Simulation summary

formula; symmetry; system; theory; result
Pt₃In₀.₅Mn₀.₅; #221; disordered solid solution; r2SCAN meta-GGA; "mean nearest-neighbour Pt–In distance 2.83 Å; mean nearest-neighbour Pt–Mn distance 2.78 Å"
orthorhombic barium aluminum oxide BaAl₄O₇; #62; (100)-oriented surface, terminated by 2 O over BaAl₂O; r2SCAN meta-GGA; calculated band gap energy at the crystal face 3.03 eV
4H-SiC; P63mc; C on Si's site next to Ti on Si's site; HSE06 hybrid DFT; "binding energy E_b for (C_{Si}-Ti_{Si})[0] from C_{Si}[0] + Ti_{Si}[0] (energy released on pairing) 0.08 eV; binding energy E_b for (C_{Si}-Ti_{Si})[−1] from C_{Si}[0] + Ti_{Si}[−1] (energy released on pairing) 0.26 eV"
hafnon (hafnium(IV) silicate); -; defect pair of hafnium-site titanium and hafnium-site lanthanum; r2SCAN meta-GGA; "(+1/0) donor level above the valence band -0.12 eV; (0/−1) acceptor level above the valence band 0.27 eV; (−1/−2) double acceptor level above the valence band 3.70 eV; (−2/−3) triple acceptor level above the valence band 5.80 eV"